DFT results

β-Si3N4(0001) with 6.0 NH2 and 6.0 NH per nm², reaction N-H* + Ti(OEt)4 → N-Ti(OEt)3* + EtOH (first ligand exchange), 1.50 nm² cell; HSE06-D3(BJ)//r²SCAN+rVV10; calculated pre-reaction bandgap of the thin slab with surface states included 4.14 eV; slab HOMO energy vs. vacuum before reaction -4.87 eV; lowest unoccupied eigenvalue of the slab prior to the step (E_vac = 0) -0.73 eV; calculated transition-state bandgap of the thin slab with surface states included 3.62 eV; calculated band gap of the thin slab after the reaction step (surface states included, any gas-phase product removed) 3.82 eV; post-reaction HOMO level of the slab relative to E_vac (any gaseous by-product removed) -4.67 eV
a-InGaZnO₄ slab with a surface OH concentration of 6.9 per nm², reaction O-H* + GaCl3 → O-GaCl2* + HCl (first ligand exchange), 1.16 nm² supercell; r²SCAN+rVV10 (remark: one patch of a glass that a learned potential made); calculated pre-reaction bandgap of the thin slab with surface states included 1.87 eV; calculated band gap of the thin slab after the reaction step (surface states included, any gas-phase product removed) 1.83 eV